First-principles data

| Formula | Space group | System | Theory | Remark | Result |
|---|---|---|---|---|---|
| Mn3TiN3 | P4/nmm | - | DFT (r2SCAN) | - | E_form -0.97 eV atom⁻¹ |
| beryllium carbonate | R-3c, #167 | (20-25) facet | DFT (r2SCAN) | perhaps lowered by a distortion | surface energy per unit area 0.28 J m-2 |
| niobium palladium telluride NbPd₃Te₃ | P2₁/m, #11 | - | r²SCAN+rVV10 | - | formation energy ΔEcp relative to the most competing phases 50 meV/atom; E_coh per atom 4.36 eV atom⁻¹; density of states at the Fermi energy 0.48 per eV per atom |
| cadmium manganese sulfide CdMn₃S₄ | P3m1, #156 | - | r²SCAN+rVV10 | - | net magnetization 0.00 Bohr magnetons per atom |